First-principles data

| compound | symmetry | case | theory | remark | result |
|---|---|---|---|---|---|
| ZrMnNiSi2 | I-4m2 | - | DFT (r2SCAN) | - | Curie Weiss temperature -20 K |
| TiNbO4 | I-4m2 | - | r2SCAN+U | - | mean Bader charge (Ti) 2.19 e; mean Bader charge (Nb) 2.79 e; mean Bader charge (O) -1.25 e |
| LiRhF6 | R-3 | - | r2SCAN + spin-orbit coupling | - | orbital moments (spins along [1 −0.11 0.79], Rh) 0.145 μB; orbital moments (spins along [1 −0.11 0.79], F) 0.015 μB; orbital moments (spins along [1 −0.33 −0.21], Rh) 0.136 μB; orbital moments (spins along [1 −0.33 −0.21], F) 0.013 μB |
| SrScAu | P4/nmm | - | DFT (r2SCAN) | - | field gradient Vzz (Au) -12.9 ×10²¹ V/m²; field gradient's asymmetry (Au) 0.00; quadrupole coupling size (Au) 171 MHz; highest NQR line (Au) 85.4 MHz |
| Y2WO6 | P212121 | - | DFT (r2SCAN) | - | electron Frohlich coupling 6.35 |
| Y3CuSiS7 | P63 | electrons | HSE06 + spin-orbit coupling | - | Seebeck coefficient at 300 K (doping 1e+21 per cm³) -19 μV/K |
| HfAs2O7 | P2_1/c | Nb incorporated on the Hf sublattice (Nb_Hf) | r2SCAN with HSE06 band edges | further charges may be stable | zero phonon line (hole capture at charge -1) 4.13 eV |
| Na6OsO6(O2) | P-1 | - | DFT (r2SCAN) | - | calculated least direct gap with spin-orbit coupling 0.25 eV |
| Li2ZnSnSe4 | Pc | - | r2SCAN + spin-orbit coupling | - | undoped carriers of each sign (900 K) 4.6e+14 per cm³ |
| HfFe2Al5 | I4/mmm | - | r2SCAN + spin-orbit coupling | - | magnetic anisotropy constant -1.10 MJ/m³; magnetic anisotropy energy -0.41 meV per magnetic atom |
| Rh2IrAl8 | Cm | 193Ir Mössbauer spectrum | DFT (r2SCAN) | - | quadrupole splitting (Ir) -2.80 mm/s; field gradient Vzz (Ir) -15.9 ×10²¹ V/m²; field gradient's asymmetry (Ir) 0.95 |
| anti-Ruddlesden-Popper Ca4Sb2O | I4/mmm | - | HSE06 + spin-orbit coupling | - | undoped conductivity over relaxation time (a, 600 K) 8.7e-06 ×10¹⁸ per Ω m s; undoped conductivity over relaxation time (c, 600 K) 3.4e-06 ×10¹⁸ per Ω m s |
| Fe2Rh6Pd | C2/m | - | r2SCAN + spin-orbit coupling | - | orbital moments (spins along [0.16 0 1], Fe) 0.061 μB; orbital moments (spins along b, Fe) 0.058 μB |
| La4SbAs2 | Cmcm | - | r2SCAN+rVV10 | - | plasma frequency 1.83 eV; rms Fermi velocity 2.53 ×10⁵ m/s; resistivity times mean free path 39.3 ×10⁻¹⁶ Ω m²; lowest plasma frequency 1.17 eV; highest plasma frequency 2.25 eV; resistivity times mean free path along best axis 26.1 ×10⁻¹⁶ Ω m² |
| BaAuAl2Sn | I4mm | - | DFT (r2SCAN) | - | quadrupole coupling size (Au) 80.2 MHz; highest NQR line (Au) 40.1 MHz |
| W2IrPt | Pmm2 | 193Ir Mössbauer spectrum | DFT (r2SCAN) | - | quadrupole splitting (Ir) -0.51 mm/s; field gradient Vzz (Ir) -3.29 ×10²¹ V/m²; field gradient's asymmetry (Ir) 0.03 |
| Cs3Co2Cl8 | R-3m | - | hybrid DFT (HSE06) | - | sizes of the largest moments within atomic spheres (Co) 3.00 μB; sizes of the largest moments within atomic spheres (Cl) 0.18 μB |
| CoNi2Pd6 | Fmmm | - | r2SCAN + spin-orbit coupling | - | orbital moments (spins along c, Co) 0.091 μB; orbital moments (spins along c, Ni) 0.081 μB |
| Bi2SeS2 | R-3m | holes | r2SCAN + spin-orbit coupling | The undoped crystal's own electrons and holes change the coefficient by 10 μV/K or more up to 10¹⁹ per cm³ at 600 K and up to 10²⁰ at 900 K, and the second set's often at heavier doping and lower temperature too. Those values, of which some even have their sign reversed, hang on the gap, and on giving electrons and holes the same relaxation time. r2SCAN usually makes a gap too narrow. HSE06 gives these bands a gap of 0.62 eV | highest power factor over relaxation time (600 K) 65 ×10¹⁰ W/(m K² s); highest power factor over relaxation time (900 K) 100 ×10¹⁰ W/(m K² s) |
| Fe6Al5Ge | P2/m | - | DFT (r2SCAN) | - | log moment slope with log volume 1.25; hydrostatic bulk modulus 137 GPa |
| RbAuH4 | C2/c | 197Au Mössbauer spectrum | DFT (r2SCAN) | - | quadrupole splitting (Au) 10.23 mm/s; field gradient Vzz (Au) 96.5 ×10²¹ V/m²; field gradient's asymmetry (Au) 0.01 |
| CuGePS | R3m | Sb incorporated on the Ge sublattice (Sb_Ge) | hybrid DFT (HSE06) | - | transition level above valence band (+1/0) 0.39 eV; transition level below conduction band (+1/0) 0.25 eV; transition level above valence band (0/-1) 0.63 eV; transition level below conduction band (0/-1) 0.01 eV |
| Mn6AlGe | P4/mmm | - | DFT (r2SCAN) | - | energy above hull 0.0 meV/atom; density 6.81 g/cm³ |
| BiSbTe3 | R3m | - | HSE06 + spin-orbit coupling | - | undoped Seebeck coefficient (a, 300 K) -7 μV/K; undoped Seebeck coefficient (a, 900 K) -6 μV/K |
| Mg3Ni2IrIn3 | P-62m | - | DFT (r2SCAN) | - | field gradient Vzz (Ir) 4.68 ×10²¹ V/m²; field gradient's asymmetry (Ir) 0.00; quadrupole coupling size (Ir) 92.4 MHz; highest NQR line (Ir) 46.2 MHz |
| CaGaF6 | Fm-3m | - | DFT (r2SCAN) | - | elastic constant (C44) 3.8 GPa |
| NiPt9Cu2 | P4/mmm | - | r2SCAN + spin-orbit coupling | - | magnetic anisotropy constant 0.37 MJ/m³; magnetic anisotropy energy 0.40 meV per magnetic atom |
| Pt2CuSn | Pmmn | - | DFT (r2SCAN) | - | field gradient Vzz (Pt) -11.8 ×10²¹ V/m²; field gradient's asymmetry (Pt) 0.40 |
| scheelite-type ScVO4 | I41/a | interstitial V, in the growth that favours it most | r2SCAN with HSE06 band edges | further charges may be stable | formation energy with Fermi level at valence band top (charge +5) -9.21 eV; formation energy with Fermi level at valence band top (charge +1) -0.56 eV |
| MnTi2Te4 | C2/m | - | r2SCAN + spin-orbit coupling | - | orbital moments (spins along b, Mn) 0.034 μB; orbital moments (spins along [0.36 0 1], Mn) 0.028 μB; orbital moments (spins along [0.36 0 1], Ti) -0.003 μB |
| B6As | R-3m | Sn incorporated on the As sublattice (Sn_As) | DD-RSH-CAM | - | transition level above valence band (+1/0) 0.33 eV; transition level below conduction band (+1/0) 3.21 eV; transition level above valence band (0/-1) 1.20 eV; transition level below conduction band (0/-1) 2.34 eV |
| C7H6N4O4 | P-1 | - | r2SCAN+rVV10 shifted to the HSE06 gap | - | direct absorption at 589 nm 1.4 per μm |